First-principles data

r2SCAN on HSE06 geometries predicts that a Ga–vacancy defect pair (Ga_{Al}–Va_{O}) in corundum (aluminium oxide) (charge +1, spin 1/2, about C1 symmetry, nucleus: O with 3 Al at 1.85 to 1.98 Å and 1 Ga at 2.03 Å, 2.03 Å from the atom with the most spin) (remark: this charge is never the stable one; in a test radical the isotropic part was over 25% off the all-electron value) has an a_iso(¹⁷O) of -24.9 MHz and a ¹⁷O anisotropic HFCC A_aniso (A∥ = A_iso + 2A_aniso) of -8.13 MHz.